Simulation summary

When rhombohedral cadmium metastannate (space group R32, #155) (+2.25% axial strain in the [1-100] direction) is calculated with r2SCAN+D3(BJ), the CBM effective mass is 0.18 m0.
We ran AM05 on ScTaO4 (space group I-4m2) (remark: doubtful) and found that its CBM effective mass is 0.48 m0.
We ran r²SCAN on tetragonal ordered Sc0.5Al0.5N (space group P4/mmm, #123) ((100) biaxial strain, ε = +1.5%) and found that its CBM effective mass is 0.29 m0.
When cubic perovskite cesium cadmium bromide (space group Pm-3m, #221) is calculated with r²SCAN, the CBM effective mass is 0.19 m0.